Computed values

## Al6 Fe2 Hf1 Os1 Ti2 (#8)
HISS results
energy relative to the composition-weighted average of HfTi₂Os₃Al₆ and HfTi₂Fe₃Al₆ in their Imm2 forms: -11.08 meV atom⁻¹